DFT results

crystal; space group; system; method; result
ordered ZnS0.5Se0.5; P3m1; +2.25% uniaxial strain along [0001], other dimensions held; PBEsol; "energy relative to the unstrained cell 3.484 meV/atom; uniaxial stress, positive in tension 2.963 GPa"
SnGe; P3m1; +1.5% biaxial strain in the (11-20) plane; r2SCAN; "energy relative to the unstrained cell 4.948 meV/atom; mean in-plane stress, positive in tension 1.766 GPa"
chalcopyrite copper aluminum disulfide; -; +3% uniaxial strain along [001]; PET-MAD-S 1.6 (machine-learned potential); "energy relative to the unstrained cell 2.920 meV/atom; uniaxial stress, positive in tension 1.746 GPa"
rhombohedral aluminum carbide; -; +0.75% biaxial strain in the (11-20) plane; r2SCAN; "energy relative to the unstrained cell 1.495 meV/atom; mean in-plane stress, positive in tension 2.812 GPa"
BeCd2O3; Imm2; -0.8% biaxial strain in the (001) plane; r2SCAN; "energy relative to the unstrained cell 0.567 meV/atom; mean in-plane stress, positive in tension -0.931 GPa"
Ge2As2Te5; P-3m1; -2.25% uniaxial strain along [11-20], other dimensions held; rVV10; "energy relative to the unstrained cell 4.271 meV/atom; uniaxial stress, positive in tension -2.145 GPa"
IGZO; R3m; -2% biaxial strain in the (0001) plane; optPBE-vdW; "energy relative to the unstrained cell 8.574 meV/atom; mean in-plane stress, positive in tension -5.715 GPa"
Mg2HfTiN4; P2/m; +1.5% uniaxial strain along [001], other dimensions held; r2SCAN; "energy relative to the unstrained cell 3.371 meV/atom; uniaxial stress, positive in tension 7.088 GPa"